* orthorhombic Ca2SiTe3Se (space group Amm2): DFT (PBEsol) (remark: doubtful: the cell and its end members may not have kept one structure) mixing enthalpy with respect to Cmmm Ca2SiSe4 and Cmmm Ca2SiTe4 30.95 meV per atom